First-principles data

MACE-MPA-0 (machine-learned potential) run on Ba₄RhP [C2/m], +0.8% isotropic strain within the (001) plane finished: volume = 49 Å³ per atom
MACE-MPA-0 (machine-learned potential) run on Hf3ZrN2Te2 [P3m1] (remark: without LO-TO splitting) finished: highest zone-center phonon = 427 cm⁻¹
r2SCANh run on Sb₂MoO₆ [Aea2] finished: computed smallest direct gap = 2.850 eV
r2SCAN+rVV10 run on Sn₂ZrS₄Te₂ [P-3m1], uniaxial strain ε = -0.75% along [11-20] finished: lattice constant a = 3.795 Å, lattice constant c = 18.82 Å, density = 5.062 g/cm³, mean distance to the nearest neighbour = 2.665 Å, shortest distance from S to its first shell of neighbours = 2.592 Å, longest distance from S to its first shell of neighbours = 2.623 Å
EAM (force field) run on Co₂NiAg₃ [P3m1] finished: shear modulus (Hill average) = 43.31 GPa, Young's modulus (Hill average) = 117.3 GPa, elastic constant C11 = 200.5 GPa, elastic constant C12 = 116.4 GPa, elastic constant C13 = 89.93 GPa, elastic constant C33 = 208.8 GPa
MACE-MPA-0+D3(BJ) (machine-learned potential) run on C₁₈H₁₆Cl₂N₄O₂S₂ [P-1] (remark: doubtful: it relaxed to a cell whose proportions differ from the given one's by over 8%) finished: formation energy = -0.3 eV per atom
SevenNet-0 (machine-learned potential) run on CaRhF6 [R-3m] (remark: without LO-TO splitting) finished: highest zone-center phonon = 601 cm⁻¹
HSE06+D3(BJ) run on C₄H₄GaI₃N₂ [P-1], -0.8% isotropic strain within the (001) plane finished: computed smallest direct gap = 3.326 eV
mBEEF run on MgSc2HfO [P4/mmm] finished: density of states within about 0.2 eV of the Fermi level = 0.620 states/eV per atom
r²SCAN run on CrTi₃C₂N₂ [P3m1] finished: density = 5.308 g/cm³, mean distance to the nearest neighbour = 2.101 Å, lattice constant a = 2.915 Å, lattice constant c = 10.53 Å, mean distance from the Ti site to its 6 nearest neighbours = 2.156 Å
PBE0 run on In₄B₃P₇ [Imm2] finished: computed band gap = 1.8 eV
GGA-PBEsol run on SrSiCl₆ [Fm-3m] finished: computed smallest direct gap = 2.652 eV
LDA run on Ba2SrMoO6 [Fm-3m] finished: formation energy = -3.1 eV per atom
r2SCAN+D3(BJ) run on cesium uranate [I4/mmm], +1.5% isotropic strain within the (001) plane (remark: without LO-TO splitting) finished: highest zone-center phonon = 683 cm⁻¹
HSE06 run on LaCe₂Fe₃Ge₉ [Fmm2], +1% isotropic strain within the (001) plane finished: computed band gap = 0.0 eV
r²SCAN run on Ga₂CS [I-42d], keeping the Al₂CS lattice finished: mean distance to the nearest neighbour = 2.060 Å, mean distance from the Ga site to its 2 nearest neighbours = 1.955 Å
GGA-PBEsol run on barium cobalt tantalate [P-3m1] finished: volume = 13 Å³ per atom
GGA-PBEsol run on Mn₈Co₁₀NiPd [I4/mmm], at a pressure of 2.5 GPa finished: volume = 11 Å³ per atom
AM05 run on Rb₂PbTe₂ [Ibam] (remark: doubtful) finished: electron effective mass = 0.86 electron masses
r²SCAN run on TiPt₃ [Pmmn] finished: density = 17.35 g/cm³, mean distance to the nearest neighbour = 2.739 Å, lattice constant a = 4.448 Å, lattice constant b = 5.574 Å, lattice constant c = 4.888 Å, mean distance from the Ti site to its 12 nearest neighbours = 2.777 Å
GGA-PBEsol run on Co₄CuPt₃ [Cm] finished: density of states within about 0.2 eV of the Fermi level = 0.997 states/eV per atom, spin polarisation near the Fermi level = -66.87 %, largest spin moment on one atom = 1.816 μB
LDA (VWN) run on Ag₉InSn₂ [P-6m2] finished: density of states within about 0.4 eV of the Fermi level = 0.317 states/eV per atom
PET-OMAD-S (machine-learned potential) run on Ti₄InSnC₂ [P-6m2] finished: bulk modulus = 131 GPa
r2SCAN+rVV10 run on lutetium sulfide [R-3m] finished: computed band gap = 2.5 eV; vs expt.: Lu2S3 (corundum, R-3c): band gap 3.18 eV
HSE06+D3(BJ) run on C7H4I2Se [P21/m], on the lattice of C7H4Br2Se finished: electron effective mass = 1.54 electron masses
r2SCAN+SOC run on LaMnPtGe2 [I-4m2], -2% biaxial strain in the (001) plane finished: magnetic moment = 0.0 μB per atom
GGA-PBEsol run on Ta4CrC4 [I4/m], on the lattice of Ta4NbC4 finished: density of states within about 0.2 eV of the Fermi level = 0.362 states/eV per atom, spin polarisation near the Fermi level = -21.88 %, largest spin moment on one atom = 0.458 μB
HSE06 run on NaBaCdAs [P4/nmm] finished: volume = 31 Å³ per atom
LDA run on C2N2Se3 [Pnma], at 1 GPa finished: computed band gap = 1.5 eV
r2SCAN+D3(BJ) run on C3H20N4O10 [Fmm2], at 4 GPa finished: longest distance from O to its first shell of neighbours = 1.284 Å, change in volume = -10.04 %
r2SCAN+rVV10 run on TaSn₂PtSe₈ [P3m1] finished: density of states within about 0.4 eV of the Fermi level = 0.200 states/eV per atom
B3LYP run on MgHg₂ZnTe₄ [Pmm2], uniaxial strain ε = -2% along [001] finished: computed band gap = 1.4 eV